Calculated properties

[r²SCAN+U+rVV10] TlMnScBr6 (P-31c): magnetization M = 0.00 μB per atom
[r²SCAN] orthorhombic AlGa2AuSr (Imm2, #44): hyperbolic spectral bandwidth Δ(ħω) = 0.00 eV, average imaginary part of the interband relative permittivity (800–2500 nm) = 21
[r²SCAN] orthorhombic NiZr3Si2 (Pnma, #62): nearest-neighbour Ni–Si distance = 2.32 angstrom, nearest-neighbour Zr–Ni distance = 2.61 angstrom, nearest-neighbour Zr–Si distance = 2.75 angstrom
[r²SCAN+U+rVV10] monoclinic Mn3K2Br8 (C2/m, #12): effective electron mass in the b direction = 0.73 m_e, electron effective mass at 4° from the c axis = 1.0 m_e, electron effective mass at 4° from the normal to the bc plane = 1.4 m_e
[r²SCAN] orthorhombic Ca2GeAs2 (Cmc2_1, #36) (remark: elastically unstable): stiffness matrix element C44 = 27.5 GPa, stiffness matrix element C55 = 27.8 GPa, stiffness matrix element C66 = -6.0 GPa
[r²SCAN] tetragonal TiZr4Hf2Sc (P4/mmm, #123): nearest-neighbour Hf–Zr distance = 3.12 angstrom, nearest-neighbour Zr–Ti distance = 3.12 angstrom, nearest-neighbour Sc–Hf distance = 3.16 angstrom
[r²SCAN+rVV10] triclinic C10H16Cu2I2NP (P-1, #2): energy above hull (E_hull) = 106 meV per atom, cohesive energy = 4.32 eV per atom, calculated density = 2.55 g/cm^3, formation energy per atom including spin-orbit coupling = -0.132 eV per atom
[r²SCAN+U] TlFePuO6 (C2/c): energy above hull (E_hull) = 156 meV per atom, calculated density = 8.32 g/cm^3
[r²SCAN] rhombohedral RuNa4H6 (R-3c, #167): energy spacing of the two uppermost valence bands = 0.00 eV
[r²SCAN+U+rVV10] triclinic Na2Ni(C5O5)2·6H2O (P-1, #2): bulk modulus B = 27 GPa
[r²SCAN+rVV10] hexagonal Tl3SeI (P6_3/mmc, #194): energy spacing of the two uppermost valence bands = 0.43 eV
[r²SCAN+rVV10] orthorhombic ZnMgSe2 (Pmc2_1, #26): rigidity modulus = 21.0 GPa, elastic modulus = 56.3 GPa, Poisson's coefficient ν = 0.34, calculated density = 4.24 g/cm^3, bulk modulus (K) = 58.2 GPa, universal anisotropy index A^U = 0.19